At the optB88-vdW level, Ta<sub>4</sub>SrBaO<sub>12</sub> in P2/m, monoclinic (remark: doubtful) shows a hole eff. mass (directional harmonic avg.) of 1.785 m₀.
At the r2SCAN+D3(BJ) level, HfPtS4 in P-3m1 (+2% biaxial strain in the (0001) plane) shows a lowest zone-center optical phonon frequency (negative if imaginary) of 27.48 1/cm.
At the r2SCAN+D3(BJ) level, HfRh2Cu in Fm-3m shows a volume of 15 Å³ per atom.
At the DFT (LDA) level, AgMg<sub>2</sub>Sb in Fm-3m, cubic shows a volume of 20 Å³ per atom.
According to PET-OMat-S (machine-learned potential), Ga<sub>5</sub>InSb<sub>6</sub> in P3m1, trigonal (-3% (10-10) biaxial strain) (remark: without LO-TO splitting) has a highest phonon wavenumber at q = 0 (without LO–TO splitting) of 218 1/cm.
At the DFT (r2SCAN) level, Zn<sub>2</sub>SiSeS<sub>3</sub> in P1, triclinic shows a density of 3.800 g/cm³, an average distance from each atom to its closest neighbor of 2.219 Å, a unit cell dimension a of 5.211 Å, a length of lattice vector b of 5.240 Å, a cell length c of 6.445 Å and an average of the 4 shortest interatomic distances from the Zn site of 2.373 Å.
At the HSEsol level, Cu2AlBSe4 in I-4 (-3% uniaxial strain along [001]) (remark: without LO-TO splitting) shows a highest phonon wavenumber at q = 0 (without LO–TO splitting) of 590 1/cm.
According to revTPSS, GaIn<sub>2</sub>Sc<sub>2</sub>N<sub>5</sub> in R-3m, rhombohedral (remark: doubtful: it includes the strain energy of another functional's geometry) has a heat of formation of -0.7 eV per atom.